r²SCAN+D3(BJ) gives Ca2AsPS6 in R3 an effective mass of electrons of 0.85 mₑ.

PBEsol gives YInF6 in Fm-3m an effective mass of electrons of 0.67 mₑ.

r²SCAN predicts that InPtTiLi in F-43m, No. 216 (remark: doubtful: two programs disagree under PBEsol) has an effective mass of electrons of 3.12 mₑ.

PBEsol gives BrCl3NaRbTl2 in Pm an effective mass of electrons of 0.43 mₑ.

r²SCAN predicts that Cd<sub>7</sub>MgSSe<sub>7</sub> in P3m1, No. 156 has an effective mass of electrons of 0.12 mₑ.

vdW-DF-cx predicts that KN2P in Fd-3m has an effective mass of electrons of 0.52 mₑ.

PBEsol predicts that CdBe<sub>2</sub>S<sub>2</sub>Se in Cmc2<sub>1</sub>, No. 36 has an effective mass of electrons of 0.50 mₑ.

AM05 gives InScN<sub>2</sub> in R3m, No. 160 an effective mass of electrons of 0.20 mₑ.

mBEEF gives TiSi<sub>3</sub>C<sub>4</sub> in P-4m2, No. 115 (remark: doubtful) an effective mass of electrons of 0.38 mₑ.

rev-vdW-DF2 gives HgMgAg<sub>2</sub>F<sub>6</sub> in R-3, No. 148 an effective mass of electrons of 0.45 mₑ.

r²SCAN gives Rb<sub>2</sub>NaTeF in P4/mmm, No. 123 an effective mass of electrons of 0.30 mₑ.

r²SCAN+SOC predicts that InZnCsF<sub>6</sub> in P312, No. 149 has an effective mass of electrons of 0.61 mₑ.

PBEsol gives Ga<sub>2</sub>Al<sub>2</sub>SrS<sub>7</sub> in P-1, No. 2 an effective mass of electrons of 0.35 mₑ.

r²SCAN gives CsK3Au2Sb2 in Pm an effective mass of electrons of 0.37 mₑ.

r²SCAN gives TlSrCsCl<sub>6</sub> in P312, No. 149 an effective mass of electrons of 1.33 mₑ.

LDA gives PbAlO<sub>3</sub> in P-31m, No. 162 an effective mass of electrons of 0.19 mₑ.

AM05 predicts that Al<sub>2</sub>InNP<sub>2</sub> in Imm2, No. 44 has an effective mass of electrons of 0.16 mₑ.

WC gives NbYSe<sub>4</sub> in I4<sub>1</sub>/a, No. 88 an effective mass of electrons of 0.98 mₑ.

r²SCAN+rVV10 predicts that YSeI in Pmmn, No. 59 (remark: doubtful) has an effective mass of electrons of 0.64 mₑ.

r²SCAN gives B2NP in P-4m2 an effective mass of electrons of 0.31 mₑ.

HSE06 gives GaIn<sub>2</sub>As<sub>2</sub>P in Cm, No. 8 an effective mass of electrons of 0.05 mₑ.

r²SCAN+D3(BJ) gives VHfI<sub>6</sub> in P-31m, No. 162 (remark: not the ground state) an effective mass of electrons of 0.79 mₑ.

rMS-RPBEl gives NaCsH<sub>4</sub>N<sub>2</sub> in Pm, No. 6 an effective mass of electrons of 0.50 mₑ.

PBEsol gives Ag<sub>3</sub>NaSiSe<sub>4</sub> in P-43m, No. 215 an effective mass of electrons of 0.45 mₑ.